First-principles data

With scalar-relativistic ωB97M-V, we obtain for the isolated neutral N–Ne diatomic system (lowest electronic state found, relative to the separate atoms) (remark: not checked against measurements) a pair interaction energy at an interatomic distance of 2.2 Å of 0.255 eV, a pair interaction energy at an interatomic distance of 2.4 Å of 0.106 eV and a pair interaction energy at an interatomic distance of 2.6 Å of 0.040 eV.

With scalar-relativistic r²SCAN, we obtain for the isolated neutral B–As diatomic system (lowest electronic state found, relative to the separate atoms) (remark: not checked against measurements) a pair interaction energy at an interatomic distance of 0.1 Å of 11470.1 eV, a pair interaction energy at an interatomic distance of 0.125 Å of 7942.0 eV, a pair interaction energy at an interatomic distance of 0.15 Å of 5734.4 eV, a pair interaction energy at an interatomic distance of 0.2 Å of 3258.2 eV, a pair interaction energy at an interatomic distance of 0.25 Å of 2033.2 eV and a pair interaction energy at an interatomic distance of 0.3 Å of 1369.7 eV.

Calculations on the isolated neutral Ar–I diatomic system (lowest electronic state found, relative to the separate atoms) with scalar-relativistic r²SCAN (remark: not checked against measurements) yield a pair interaction energy at an interatomic distance of 0.6 Å of 999.3 eV, a pair interaction energy at an interatomic distance of 0.7 Å of 601.8 eV, a pair interaction energy at an interatomic distance of 0.8 Å of 385.8 eV, a pair interaction energy at an interatomic distance of 0.9 Å of 259.4 eV, a pair interaction energy at an interatomic distance of 1 Å of 178.9 eV and a pair interaction energy at an interatomic distance of 1.1 Å of 124.7 eV.

Calculations on the isolated neutral Si–Y diatomic system (lowest electronic state found, relative to the separate atoms) with scalar-relativistic r²SCAN (remark: not checked against measurements) yield a pair interaction energy at an interatomic distance of 1.1 Å of 74.51 eV, a pair interaction energy at an interatomic distance of 1.2 Å of 48.80 eV, a pair interaction energy at an interatomic distance of 1.3 Å of 31.57 eV, a pair interaction energy at an interatomic distance of 1.4 Å of 20.23 eV, a pair interaction energy at an interatomic distance of 1.5 Å of 12.79 eV and a pair interaction energy at an interatomic distance of 1.6 Å of 7.857 eV.

With scalar-relativistic PBE0, we obtain for the isolated neutral Co–Zr diatomic system (lowest electronic state found, relative to the separate atoms) (remark: not checked against measurements) a pair interaction energy at an interatomic distance of 1.2 Å of 31.98 eV, a pair interaction energy at an interatomic distance of 1.3 Å of 17.40 eV, a pair interaction energy at an interatomic distance of 1.4 Å of 8.657 eV, a pair interaction energy at an interatomic distance of 1.5 Å of 3.592 eV, a pair interaction energy at an interatomic distance of 1.6 Å of 0.795 eV and a pair interaction energy at an interatomic distance of 1.8 Å of -1.292 eV.

With scalar-relativistic PBE0, we obtain for the isolated neutral He–Zr diatomic system (lowest electronic state found, relative to the separate atoms) (remark: not checked against measurements) a pair interaction energy at an interatomic distance of 2.2 Å of 0.086 eV and a pair interaction energy at an interatomic distance of 2.4 Å of 0.061 eV.

With scalar-relativistic MP2, we obtain for the isolated neutral Li–Bi diatomic system (lowest electronic state found, relative to the separate atoms) (remark: not checked against measurements; lacks spin-orbit coupling, which matters here) a pair interaction energy at an interatomic distance of 0.7 Å of 163.4 eV, a pair interaction energy at an interatomic distance of 0.8 Å of 103.1 eV, a pair interaction energy at an interatomic distance of 0.9 Å of 66.06 eV, a pair interaction energy at an interatomic distance of 1 Å of 43.18 eV, a pair interaction energy at an interatomic distance of 1.1 Å of 28.84 eV and a pair interaction energy at an interatomic distance of 1.2 Å of 19.67 eV.

With scalar-relativistic MP2, we obtain for the isolated neutral P–Pd diatomic system (lowest electronic state found, relative to the separate atoms) (remark: not checked against measurements) a pair interaction energy at an interatomic distance of 2 Å of -2.106 eV.

Calculations on the isolated neutral Cr–Mn diatomic system (lowest electronic state found, relative to the separate atoms) with scalar-relativistic PBE0 (remark: not checked against measurements) yield a pair interaction energy at an interatomic distance of 0.2 Å of 11080.2 eV, a pair interaction energy at an interatomic distance of 0.25 Å of 6751.2 eV, a pair interaction energy at an interatomic distance of 0.3 Å of 4315.7 eV, a pair interaction energy at an interatomic distance of 0.35 Å of 2901.4 eV, a pair interaction energy at an interatomic distance of 0.4 Å of 2045.9 eV and a pair interaction energy at an interatomic distance of 0.45 Å of 1491.4 eV.

With scalar-relativistic r²SCAN, we obtain for the isolated neutral Ni–Pt diatomic system (lowest electronic state found, relative to the separate atoms) (remark: not checked against measurements; lacks spin-orbit coupling, which matters here) a pair interaction energy at an interatomic distance of 1.6 Å of 5.153 eV, a pair interaction energy at an interatomic distance of 1.8 Å of -0.836 eV and a pair interaction energy at an interatomic distance of 2 Å of -2.856 eV.

Calculations on the isolated neutral Mn–Ga diatomic system (lowest electronic state found, relative to the separate atoms) with scalar-relativistic r²SCAN (remark: not checked against measurements) yield a pair interaction energy at an interatomic distance of 0.6 Å of 662.9 eV, a pair interaction energy at an interatomic distance of 0.7 Å of 389.3 eV, a pair interaction energy at an interatomic distance of 0.8 Å of 240.6 eV, a pair interaction energy at an interatomic distance of 0.9 Å of 150.2 eV, a pair interaction energy at an interatomic distance of 1 Å of 94.18 eV and a pair interaction energy at an interatomic distance of 1.1 Å of 60.00 eV.

Calculations on an isolated pair of neutral Fe and Ge atoms (lowest electronic state found, relative to the separate atoms) with scalar-relativistic CCSD(T) (remark: not checked against measurements) yield a pair interaction energy at an interatomic distance of 0.25 Å of 8749.8 eV, a pair interaction energy at an interatomic distance of 0.3 Å of 5692.9 eV, a pair interaction energy at an interatomic distance of 0.35 Å of 3916.7 eV, a pair interaction energy at an interatomic distance of 0.7 Å of 428.9 eV, a pair interaction energy at an interatomic distance of 0.8 Å of 262.6 eV and a pair interaction energy at an interatomic distance of 0.9 Å of 160.4 eV.

With scalar-relativistic r²SCAN, we obtain for the isolated neutral H–F diatomic system (lowest electronic state found, relative to the separate atoms) (remark: not checked against measurements) a pair interaction energy at an interatomic distance of 0.05 Å of 1930.3 eV, a pair interaction energy at an interatomic distance of 0.07 Å of 1246.0 eV, a pair interaction energy at an interatomic distance of 0.1 Å of 759.4 eV, a pair interaction energy at an interatomic distance of 0.125 Å of 544.2 eV, a pair interaction energy at an interatomic distance of 0.15 Å of 406.1 eV and a pair interaction energy at an interatomic distance of 0.2 Å of 241.6 eV.

With scalar-relativistic CCSD(T), we obtain for an isolated pair of neutral F and Cl atoms (lowest electronic state found, relative to the separate atoms) (remark: not checked against measurements) a pair interaction energy at an interatomic distance of 0.8 Å of 73.46 eV, a pair interaction energy at an interatomic distance of 0.9 Å of 39.74 eV, a pair interaction energy at an interatomic distance of 1 Å of 20.77 eV, a pair interaction energy at an interatomic distance of 1.1 Å of 9.969 eV, a pair interaction energy at an interatomic distance of 1.2 Å of 3.823 eV and a pair interaction energy at an interatomic distance of 1.3 Å of 0.387 eV.

With scalar-relativistic PBE0, we obtain for the isolated neutral Mg–Pb diatomic system (lowest electronic state found, relative to the separate atoms) (remark: not checked against measurements) a pair interaction energy at an interatomic distance of 0.25 Å of 9305.0 eV, a pair interaction energy at an interatomic distance of 0.3 Å of 5985.2 eV, a pair interaction energy at an interatomic distance of 0.35 Å of 4045.0 eV, a pair interaction energy at an interatomic distance of 0.4 Å of 2833.7 eV, a pair interaction energy at an interatomic distance of 0.45 Å of 2029.4 eV and a pair interaction energy at an interatomic distance of 0.5 Å of 1478.4 eV.

With scalar-relativistic MP2, we obtain for the isolated neutral Na–Fe diatomic system (lowest electronic state found, relative to the separate atoms) (remark: not checked against measurements) a pair interaction energy at an interatomic distance of 1 Å of 51.71 eV, a pair interaction energy at an interatomic distance of 1.1 Å of 32.89 eV, a pair interaction energy at an interatomic distance of 1.2 Å of 21.13 eV, a pair interaction energy at an interatomic distance of 1.3 Å of 14.10 eV, a pair interaction energy at an interatomic distance of 1.4 Å of 9.213 eV and a pair interaction energy at an interatomic distance of 1.5 Å of 6.065 eV.